[TM] Ta2W2O11 (R-3m, rhombohedral), freestanding sheet, 2 layers: electron affinity χ = 5.83 eV
[GGA-PBEsol] Zr2TiO6 (P42/mnm, tetragonal), (001) face, 14.1 Å film: electron affinity χ = 2.09 eV
[HSE] double perovskite Sr2LuBiO6, (010) face, 11.9 Å film: electron affinity χ = 3.98 eV
[GGA-PBEsol] Cd3HgS2Te2 (P3m1), (11-20) surface, 10.9 Å film: electron affinity χ = 4.22 eV
[HSE] Sr2RuH6 (Fm-3m, cubic), (110) face, 5.3 Å film: electron affinity χ = 1.48 eV
[HISS+SOC] Sr2ZnO2I2 (I4/mmm), sheet, 3 layers: electron affinity χ = 2.83 eV
[AM05] ordered GaTe0.25Se0.25S0.5, freestanding sheet (remark: doubtful): electron affinity χ = 3.60 eV
[r²SCAN] tungsten(IV) telluride (P-6m2, hexagonal), freestanding sheet, 3 layers (remark: doubtful): electron affinity χ = 3.73 eV
[r²SCAN+SOC] Ga2AlNAs2 (Cm, monoclinic), (010) face, 3.7 Å film: electron affinity χ = 3.37 eV
[GGA-PBEsol] ordered In0.8Ga0.2P0.8As0.2 (Imm2, orthorhombic), (010) face, 6.2 Å film: electron affinity χ = 4.81 eV
[HSE] CsKAgSb (Ama2, orthorhombic), (110) face, 12.8 Å film: electron affinity χ = 2.66 eV
[HISS] Sn2Zr3Se8 (C2/m, monoclinic), (110) face, 6.7 Å film: electron affinity χ = 4.18 eV
[DFT-LDA] caesium hydride (P63/mmc, hexagonal), (10-10) face, 14.9 Å film: electron affinity χ = 0.68 eV
[optPBE-vdW] NiC4N2H8O4 (C2/m, monoclinic), freestanding sheet, 1 layer: electron affinity χ = 3.72 eV
[r²SCAN] ordered Cs0.5Rb0.5InO (Cm, monoclinic), (010) face, 5.3 Å film (remark: doubtful: the cells may differ in a second way, such as a distortion that only some of them made, so their differences needn't come from the stated change): electron affinity χ = 2.08 eV
[vdW-DF2] ordered PbS0.6Se0.4 (I4/mmm, tetragonal), (110) face, 12.0 Å film: electron affinity χ = 3.46 eV